First-principles data

Within RPBE//r²SCAN+rVV10, tetrakis(dimethylamido)hafnium adsorbed on model ruthenium native oxide, disordered RuO2 on Ru(0001), OH density 3.8 per nm² (surface cell area 1.57 nm²) (remark: not checked against measurements; a structure isn't fully relaxed; includes a change of the surface's moments; includes a rearrangement of the surface; its electronic state is in doubt; one patch of a glass that a learned potential made) is found to have a molecular adsorption energy (negative if bound) of -0.27 eV.
Within ωB97M-V/SMD//B3LYP-D4, the aqueous cleavage of the Si-Si bond of SiH(OSiH3)2-SiH3 (a cluster model of silicon's native oxide) by F⁻ (3 further explicit waters, etchant at 1 mol/L, associative path) (remark: this method missed its lab check; B3LYP-D4 and ωB97M-V disagree, so the saddle may be misplaced) is found to have a Gibbs energy barrier at 25 °C (largest rise from the reactants or any minimum reached first) of 48.7 kJ/mol, a log10 of the Eyring rate per bond in s⁻¹ (25 °C, 1 mol/L of etchant) of 4.3 and a log10 of the second-order Eyring rate constant per bond in L mol⁻¹ s⁻¹ (25 °C, dilute limit) of 4.3.
Within PBEsol on r²SCAN geometries, slip on (001) with slip vector [010] in PdSi (space group No. 62) (cut between planes with d = 0.88 Å, axes chosen so that c > a > b) (remark: not checked against measurements) is found to have a unstable stacking fault energy (also relaxed sideways) of 1211 mJ/m².
Within r²SCAN on r²SCAN+rVV10 geometries, an O atom (bonded to 2 Al and Ni of the surface; one of 2 alike) of reacted O2 (split into 2 × O (on Al and Ni)) on clean (110)-oriented NiAl surface (adsorbed at a surface density of 1.08 × 10¹⁴ per cm²) (remark: other products may be lower) is found to have a Bader charge of O (ground state) of -1.51 e, a Bader charge of O (with the core hole, counting its charge) of -0.95 e and an adsorbate's gain of Bader electrons with the core hole (which overstates the charge transfer) of 0.44.